Calculated properties

DSH predicts that InGa₃Te₃Se in P3m1 (biaxially strained by +1.5% in the (0001) plane, cell otherwise fixed) has a calculated smallest direct gap of 1.289 eV. PBEsol gives HfZr2Cu in P4/mmm (-0.8% biaxial strain in the (001) plane) a N(E) within ~0.2 eV of EF of 0.747 states/eV per atom, a ⟨vF⟩ of 2.930 10⁵ m/s, an E(ε) − E(0) of 1.091 meV per atom and an average of the two in-plane principal stresses (tension taken as positive) of -1.085 GPa. SevenNet-0 (machine-learned potential) gives Cd₃Se₂Te in P3m1 (under biaxial strain of +3% in the (0001) plane) an E(ε) − E(0) of 9.525 meV per atom and an average of the two in-plane principal stresses (tension taken as positive) of 1.591 GPa. HISS+SOC predicts that CaRh₃Ga₂ in P6/mmm has a cell volume per atom of 17.0 Å3/atom. r2SCAN predicts that ZrZnAl₂ in P4/mmm (using the ZrAuAl₂ cell parameters) has an average nearest-neighbor distance ⟨dNN⟩ of 2.886 Å and a mean bond length between the Zn site and its 12 nearest neighbours of 2.909 Å. DD-PBE0 predicts that Mg₄ZnO₅ in I4/m has a calculated smallest direct gap of 6.772 eV. PET-OMat-S (machine-learned potential) predicts that V₄GaSiC₂ in P-6m2 (remark: without LO-TO splitting) has a highest optical phonon frequency at Γ of 680 cm⁻¹. r2SCAN predicts that BaSr₂CaSeS₃ in Pm has an εs of 13.2. PBEsol predicts that Be₂CdZn₂S₅ in R3m has a softest optical mode frequency at q = 0 (negative if unstable) of 42.39 cm⁻¹, a mean clamped-ion dielectric constant of 5.895, a long-wavelength index of refraction (isotropic average) of 2.428 and an optical birefringence (extraordinary minus ordinary) of 0.074. HSE06+D3 predicts that SiAsS in P-1 (-1.2% [100] uniaxial strain) has a longest As–neighbour distance in the first coordination sphere of 2.467 Å and an average transverse strain of 0.258 %. PET-OMat-S (machine-learned potential) predicts that Ti4GaGeN2 in P-6m2 has a B0 of 152 GPa. HSE06+D3 predicts that RuO₄ in C2/c (external pressure of 1.5 GPa) has a calculated bandgap of 3.74 eV.